Simulation summary

[r²SCAN+SOC] (010) Sc3TaNb2C6 surface [No. 12], 14.3 Å thin film (remark: doubtful: it includes the strain energy of another functional's geometry): surface energy = 3.12 J/m2